DFT results

We ran DFT-r2SCAN on B on Ga's site next to interstitial Ga in wurtzite GaN (P63mc) (charge +1) (remark: such values missed their lab check, which had only other elements) and found that its Ga 2p XPS binding energy shift from the pristine host (initial-state approximation, one atom 1.9 Å away from the defect center) is 0.62 eV, its ΔEB(Ga 2p) relative to the perfect crystal (initial state, mean of 2 atoms 2.4 Å from the defect centre) is 0.97 eV, its Ga 2p XPS binding energy shift from the pristine host (initial-state approximation, one atom 2.5 Å away from the defect center) is 0.87 eV, its Ga 2p XPS binding energy shift from the pristine host (initial-state approximation, one atom 3.1 Å away from the defect center) is 0.52 eV and its Ga 2p XPS binding energy shift from the pristine host (initial-state approximation, one atom 3.5 Å away from the defect center) is 0.39 eV.